1. Hf on Mo's site in free-standing monolayer 2H-MoS2: HSE (remark: such sites, shapes and spins missed their lab check) shortest Hf–S bond length, charge state +1 2.50 Å, Bader net charge on hafnium in charge state +1 2.03 e, shortest Hf–S bond length, charge state 0 2.49 Å, Bader net charge on hafnium in charge state 0 2.01 e, total spin magnetization for charge state -1 1 μB, shortest Hf–S bond length, charge state -1 2.47 Å